Crystal	Symmetry	System	Method	Result
Pd8Ta	I4/mmm	(100)-oriented surface, 16.5 Å thick	r2SCAN+SOC	vacuum work function 4.66 eV
C15 Co2Ti	Fd-3m	Rh_Ti, 1 of 8 replaced	r2SCAN+SOC	ΔE_sub 0.36 eV
Zn4Rh2Mg3	C2/m	(100)-oriented surface, 12.5 Å thick	r2SCAN	surface energy γ 1.49 J m⁻²
LaFeF6	Fm-3m	(001) surface, 12.8 Å film	r2SCAN	net magnetic moment μ 0.62 μB/atom